First-principles data

Q: What does r2SCAN give for cubic MgRhTe (F4̄3m)?
A: The logarithmic mean energy of the phonons that couple is 12.2 meV, the London penetration depth without defects in r2SCAN is 47 nm, the coherence length without defects in r2SCAN is 993 nm and the product of λ and the phonons' mean square energy in r2SCAN is 106 meV².

Q: What does PBEsol give for cubic PtZnGe (F4̄3m)?
A: The logarithmic mean energy of the phonons that couple is 5.5 meV, the London penetration depth without defects is 38 nm, the coherence length without defects is 108 nm, the spread of the superconducting gap over the Fermi surface is 28 % and the product of λ and the phonons' mean square energy is 110 meV².